Simulation summary

1. tetragonal Lu1 Sn2 Zn1 in P4/nmm: vdW-DF2 theoretical band gap 0.00 eV
2. trigonal Cd1 Hg1 Te2 in P3m1, Au_Hg (site 2 of 2), 1 of 8 replaced: PET-OMat-S+D3(BJ) (machine-learned potential) substitution energy 0.48 eV
3. BeCd2SeTe2 in I-4m2: HSE06 mean electron mass 0.15 electron masses
4. Rb4SSe in R-3m, (11-20) surface, 11.0 Å film: HSE06 electron affinity 1.41 eV